formula & symmetry & theory & states at the Fermi level [per eV per atom] \\
\hline
Ba-Mg-Al-Sn compound BaMgAl$_{2}$Sn & Imm2 & r²SCAN & 0.25 \\